We ran r2SCAN on NiIr2 (space group Immm) and found that its average vacancy-set energy is 1.65 eV.
We ran r2SCAN on a neutral N vacancy in Y3HfN4 (space group R-3m) and found that its vacancy-induced change in total magnetic moment is 0.00 μB.
When the (103) surface of YNi2P2 (space group I4/mmm) is calculated with RPBE, the DFT-RPBE adsorption energy Ead of molecularly adsorbed N2 is -0.15 eV.
We ran HSE06 on AlS (space group #194) and found that its theoretical Eg (direct) is 3.17 eV.